Calculated properties

formula	symmetry	case	theory	remark	result
Cu atom inserted into amorphous GeO2	-	q = -1 e, Fermi level in mid-gap, arithmetic mean over the global-minimum sites of the cells	r2SCAN+rVV10 on r2SCAN geometries	not checked against measurements; a learned potential made the glass	insertion energy relative to bulk Cu 2.61 eV; solution energy relative to a free Cu atom -1.52 eV
Cu(110) slab with a single B-for-Cu substitution at 2.5 Å depth	-	-	r2SCAN+rVV10 on rescaled rev-vdW-DF2 geometries	the same calculation in rev-vdW-DF2 missed its lab check on pure metals; reference state: a whole plane shifted sideways, so it may depend on the slab's size	impurity segregation energy, E(this site) − E(same site type 3.7 Å deep) -0.11 eV
Al5W	P6322	off-center Cl on Al's site, the 6g Al site	r2SCAN	-	relaxation volume in a 216-site supercell 8.2 Å^3; separation between the defect atom and its nearest Al neighbour 2.30 Å; off-center displacement of the Cl defect atom 0.77 Å
CaF2	Fm-3m	C1 (fluorite) structure, fully relaxed tensile deformation in the [100] direction	PBEsol	the same calculation in r2SCAN missed its lab check; in r2SCAN an instability sets in before the peak	tensile σ_ideal (first true-stress peak) 40.0 GPa
alpha-GeSe	Pnma	interstitial Si	HSE06	this charge state isn't settled	dNN(Si–Se) at q = +4 2.28 Å; dNN(Si–Se) at q = +2 2.27 Å; dNN(Si–Se) at q = 0 2.26 Å
clean Si-Co-Si trilayer-terminated CoSi2(111)	-	Si atom (bonded to H and 3 N) of intact adsorbed SiH(NMe2)3, coverage 0.91 × 10¹⁴ cm⁻²	PBEsol ΔSCF on r2SCAN+rVV10 geometries	its lab check passed, but had no case like this; at best metastable, as a reacted form is lower; the hole is probably overscreened in this small cell	silicon 2p3/2 electron binding energy below the Fermi level after calibration against a single experimental peak 102.27 eV; Si 2p3/2 BE shift from the substrate signal 2.69 eV
InGaZnO4 (R3m) with Si on 11.1% of the Ga sites (1.4×10²¹ cm⁻³)	-	crystal with Ga and Zn in separate layers, periodic array of neutral dopants, at the undoped r2SCAN lattice, no spin-orbit coupling	LAK on r2SCAN geometries	not checked against measurements	shift of the valence band maximum on doping, referenced to the host atomic cores -0.073 eV; band-unfolding weight of the VBM state 97 %; Si-projected weight of the valence-band edge 0.1 %; shift of the conduction band minimum on doping, referenced to the host atomic cores -0.058 eV; retained spectral weight at the conduction band minimum (CBM) 99 %; Si contribution to the conduction band minimum 1.3 %
hexagonal La2O3	P-3m1	interstitial H, charge +1	r2SCAN	such values missed their lab check, which had only other elements	initial-state contribution to the La 3d XPS binding-energy shift from the pristine crystal, averaged over 2 atoms 2.4 Å from the defect centre 0.04 eV; initial-state La 3d BE shift vs. pristine bulk (one atom, 2.9 Å from defect center) 0.22 eV; initial-state La 3d BE shift vs. pristine bulk (one atom, 3.0 Å from defect center) 0.15 eV; initial-state contribution to the La 3d XPS binding-energy shift from the pristine crystal, averaged over 2 atoms 3.5 Å from the defect centre 0.16 eV; initial-state La 3d BE shift vs. pristine bulk (one atom, 4.0 Å from defect center) 0.28 eV; initial-state La 3d BE shift vs. pristine bulk (one atom, 4.2 Å from defect center) 0.22 eV
Hf(NMe2)4 adsorbed on Ir(111), with a quarter layer of O in fcc hollows (2×2)	-	not dissociated, surface concentration 0.98E14 cm-2	rev-vdW-DF2	-	shortest Hf-Ir bond length between adsorbate and surface 2.81 Å
BH2(CF3) → BH2 + CF3 (gas phase)	-	-	CCSD(T)//ωB97X-D3(BJ)	not checked against measurements	BDE at 0 K 4.42 eV
CaF2-type NiSi2	-	P replacing Ni (P(Ni))	PBEsol	not checked against measurements	relaxation volume ΔV_rel 8.5 Å^3; formation energy sensitivity to equibiaxial tensile strain in the (001) plane, ∂E_form/∂ε -49 meV/%; strain coefficient of the formation energy for uniaxial stress along [100], tension positive -14 meV/%
a-Al2O3/a-InGa3Zn2O8 stack	-	mean line of the regular Zn atoms inside the amorphous InGa3Zn2O8 in a stack	PBEsol ΔSCF on HSE06 geometries	one small model of the interface	Zn 2p3/2 binding energy relative to the valence band maximum of amorphous InGa3Zn2O8, calibrated to one measured peak 1019.98 eV
4H-CSi	P63mc	Ti replacing Si (Ti(Si)), 4H polytype, charge -1, spin 1/2, on the quasi-cubic site of Si, about C1 symmetry, nucleus: Si with 4 C at 1.84 to 1.91 Å, 3.02 Å from the atom with the most spin	PBEsol on HSE06 geometries	not fully relaxed; sensitive to the k-mesh	integrated spin magnetization in the atom's Voronoi volume 0.014 electrons
AlAs	-	W replacing Al (W(Al)), defect charge +1, spin magnetic moment 2 μB	r2SCAN	-	d(W–As) for the 4 closest As atoms 2.47 Å; force constant k of the W–As stretch (4 nearest As atoms) 9.4 eV/Å²
tetragonal (P42/nmc) ZrO2 with Sc on 18.8% of the cation sites and compensating vacancies on 4.69% of the O sites	-	stress-free, one quasi-random Zr26Sc6O61 cell	LDA	the same calculation in r2SCAN+rVV10 missed its lab check	mean static k value at fixed strain 29.2; smallest principal component of the clamped static dielectric tensor 24.9; intermediate principal static κ at fixed strain 29.4; greatest principal value of the static relative permittivity tensor at zero strain change 33.3
vacancy-compensated Al-doped HfO2 in the antipolar Pbca structure, 6.25% Al on cation sites, 1.56% V_O on O sites	-	Hf30Al2O63 SQS supercell, one configuration, matched to the polar phase's (111) plane at +2% biaxial strain, own lowest-energy orientation	PBEsol	not checked against measurements	pseudocubic lattice parameter, shortest axis 5.033 Å; intermediate-length cell edge in the pseudocubic setting 5.051 Å; length of the longest pseudocubic cell edge 5.241 Å
a 2-atom Mn cluster on bare cubic TaN(100), distorted	-	-	PBEsol	a soft, vacancy-free slab, unlike the real crystal; the same calculation in r2SCAN+rVV10 missed its lab check; reactions weren't searched for, so a lower one may exist	energy of the surface-bond-breaking configuration relative to the lowest-energy intact configuration -0.47 eV
transition state of the gas-phase ligand exchange Ir(acac)(CO)2 + AlH3 → IrH(CO)2 + AlH2(acac)	-	singlet path, step 2 of 2; acac: acetylacetonate	ωB97X-D3(BJ)	-	Al–O separation for the bond created by the reaction 1.85 Å; Mayer bond order of the Al–O bond formed in the reaction 0.84
a-In–Ga–Zn–O with cation ratio In:Ga:Zn = 2:1:1	-	O atom (bonded to 2 In and 2 Zn; 3.95 Å from the defect) at an O vacancy (charge 0; the missing O was bonded to 2 In and 1 Ga; nearest metals Ga at 1.6 Å, In at 1.9 Å, In at 2.6 Å, Zn at 2.7 Å and Zn at 2.9 Å)	r2SCAN	not checked against measurements; a learned potential made the glass; with the core hole its sign may differ	initial-state O 1s core-level binding energy shift relative to the O average in the defect-free film -0.34 eV; initial-state oxygen 1s core-electron binding energy minus that of the same atom without the defect 0.10 eV
ligand dissociation step AlH(Me-amd)(ad) → AlH(ad) + Me-amd(ad) on ruthenium (0001)	-	Me-amd: N,N'-dimethylacetamidinate	optB88-vdW//rev-vdW-DF2	the same calculation in rev-vdW-DF2 missed its lab check	Ea from the adsorbed reactant 0.66 eV
wurtzite-type AlN with calcium substituted on 16.7% and hafnium on 16.7% of the cation sites	-	(0001) film, -3% biaxial strain, one Al32Ca8Hf8N48 SQS	r2SCAN	the same calculation in r2SCAN+rVV10 missed its lab check	square of the thickness-mode electromechanical coupling factor kt 3.1 %
solid Ga(hfac)3	-	molecular crystal, sp. gr. P21/c, Z(primitive) = 4, assumed isotypic with the Cr analogue	rev-vdW-DF2	this method missed its lab check on differences between like compounds; probably too high, as the crystal has no thermal expansion or disorder; a very soft mode may overstate the entropy and pressure	entropy of sublimation at 298 K and 1 bar 319 J/(mol K)
am-SiO2 with a surface OH concentration of 4.1 per nm²	-	N atom (in C4H12NSi; bonded to 2 C and Si; accepting an H bond from O) of the adsorbed product of the step O-H* + SiH2(NEt2)2 → O-SiH2(NEt2)* + HNEt2, coverage 0.69 × 10¹⁴ cm⁻²	r2SCAN+rVV10	one small patch, and a learned potential made the glass; the surface is metastable, as it has a lower form; the product may have lower forms	d_min(N–C) 1.48 Å; distance from N to its farthest bonded C neighbor 1.49 Å; N-Si bond distance 1.76 Å; H···A contact length of the accepted hydrogen bond (D = O) 1.66 Å; z coordinate relative to the highest non-hydrogen atom of the slab without adsorbate 0.3 Å
Al3Hf	I4/mmm	Al on Hf's site paired with one Hf vacancy, D022 structure	PBEsol	the same calculation in r2SCAN missed its lab check on diffusion in compounds; its lowest form is 2 × Hf vacancy plus Al interstitial	effective defect formation energy in the stoichiometric compound at 300 °C 3.58 eV
aqueous conversion of [In(CH2N5)(CH3N5)(OH)(H2O)3]⁺ (octahedral, singlet, ligand bound by 2 ring N, protonated at ring N) to [In(CH3N5)2(OH)2(H2O)]⁺ (trigonal bipyramidal, singlet, ligand bound by 2 ring N, protonated at ring N ×2)	-	balanced by liquid water; ligand, in any protonation state: 5-aminotetrazolate	ωB97M-V/SMD//B3LYP-D4 with no outer waters	not checked against measurements	standard-state Gibbs free energy change (25 °C) 12.1 kJ mol⁻¹
amorphous InZnO_x (In/Zn = 5/1)	-	O atom (bonded to 3 In; 3.15 Å from the defect) at an O vacancy (charge 0; the missing O was bonded to 4 In; nearest metals In at 2.1 Å, In at 2.2 Å, In at 2.6 Å, In at 2.7 Å and Zn at 3.3 Å)	r2SCAN	not checked against measurements; a learned potential made the glass; the structure isn't a minimum in HSE06; with the core hole its sign may differ	initial-state O 1s core-level binding energy shift relative to the O average in the defect-free film 0.24 eV; initial-state oxygen 1s core-electron binding energy minus that of the same atom without the defect 0.18 eV
the reaction C2H2* → 2 CH* on Rh(111) precovered with 4.0 I per nm²	-	1.01 nm² cell	rev-vdW-DF2	this method missed its lab check on clean surfaces' barriers; only an estimate, as no saddle converged; the clean surface's value is doubtful	difference in gas-referenced transition-state energy between the covered and clean surfaces (covered − clean) 0.44 eV
c-BP	-	N at an interstitial site (N(i)), charge +1, defect conc. 1E20 cm-3, w/o free-carrier scattering	PBEsol (partly with r2SCAN force constants) + T-matrix and Boltzmann transport	the same calculation in r2SCAN missed its lab check on dopants that give free carriers; from a small supercell, whose images affect the defect strongly	drop in κ_lat at room temperature 65 %; defect-induced thermal resistivity at room temperature 3.7 m K/kW
low-density amorphous InGaZnO4 (5.53 g/cm³)	-	O atom (bonded to 1 In, 1 Ga and 1 Zn; 3.71 Å from the defect) at an O vacancy holding two H (charge +2; as one H on metal and a hydroxyl; the missing O was bonded to 2 In, 1 Ga and 1 Zn; nearest metals Ga at 1.7 Å, Zn at 2.0 Å, In at 2.6 Å, In at 2.9 Å and Ga at 3.1 Å)	r2SCAN	not checked against measurements; a learned potential made the glass; without the cell's charged background, about 0.2 eV higher per unit of positive charge; with the core hole its sign may differ	initial-state O 1s core-level binding energy shift relative to the O average in the defect-free film -0.15 eV; initial-state oxygen 1s core-electron binding energy minus that of the same atom without the defect 0.04 eV
lone Cu atom on free-standing graphene with a divacancy edge-decorated by one H per rim atom (4 rim atoms)	-	TS for passing through the sheet	r2SCAN+rVV10	-	out-of-plane distance from the center plane of the sheet 0.00 Å; net Bader charge of Cu 0.67 e; shortest Cu-C distance 2.03 Å; deformation energy of the sheet 2.24 eV
Rh2Si3Y3	Cmcm	crystal structure from r²SCAN, cell edges a, b, c in order of increasing length	r2SCAN + SOC + Boltzmann transport with a constant relaxation time	the same calculation in r2SCAN missed its lab check on Hall coefficients for a constant mean free path; the mean Hall coefficient's sign depends on the scattering that is assumed	ordinary RH (B ∥ a, B → 0, 295 K) 3.44 ×10⁻¹⁰ m³/C; ordinary low-field Hall coefficient RH for B ∥ b at 295 K (negative for electrons) 0.812 ×10⁻¹⁰ m³/C; normal Hall coefficient at 295 K in a weak magnetic field parallel to c (negative for n-type conduction) 4.78 ×10⁻¹⁰ m³/C; ordinary ⟨RH⟩ (295 K, B → 0, orientation average) 3.01 ×10⁻¹⁰ m³/C
CsCl-type RhAl(110) / 4 atomic planes of bcc Ta(110) / CsCl-type RhAl(110) junction	-	films in order from the bottom, supercell of 4/6/4 surface cells, strained ≤ 2.7% to match, close-packed rows of each film at 16° then 16° to those of the film below	r2SCAN + Landauer transport	this method missed its lab check on sharp joins of pure metals; an idealized interface	area-specific resistance 7.94 fΩ m²; R̄ 77.3 %; area-normalised Landauer conductance, G/A 0.09737 ×10¹⁵ S/m²